C4H12Br4FeAs (#216), at 2 GPa by HSE06+D3 -> a-axis lattice constant 10.56 Å, theoretical density 2.881 g/cm³, avg. NN distance r_NN 1.405 Å, distance from hydrogen to the closest atom in its first coordination shell 1.087 Å, d_max from H to its first coordination shell 1.087 Å, (V − V_0)/V_0 -15.56 %
NpNi2 intermetallic (#166) by PBEsol -> a-axis lattice constant 4.868 Å, c-axis lattice parameter 12.12 Å, theoretical density 14.20 g/cm³, avg. NN distance r_NN 2.568 Å, distance from nickel to the closest atom in its first coordination shell 2.434 Å, d_max from Ni to its first coordination shell 2.461 Å